tricarbonyl(2,3-dimethylbutadiene)ruthenium adsorbed on amorphous SiO2 with 2.1 OSiMe3 and 2.1 OH per nm², 0.69 intact molecules per nm² by HSE06-D3//r²SCAN+rVV10 (remark: not checked against measurements; one small patch, and a learned potential made the glass; the surface is metastable, as it has a lower form) → energy of adsorption, negative when adsorption is favorable -0.81 eV